DFT results

Within vdW-DF-cx, cubic oxygen difluoride (space group Fm-3m) is found to have a volume of 10 Å3/atom.

Within PBEsol, cubic AgF6Rb2Tl (space group Fm-3m) is found to have a volume of 18 Å3/atom.

trigonal Mg3Pb3Se5Te (space group P3m1) was studied in PBEsol, where its volume equals 32 Å3/atom.

rhombohedral Al5As7In3P (space group R3m) was studied in PBEsol, where its volume equals 24 Å3/atom.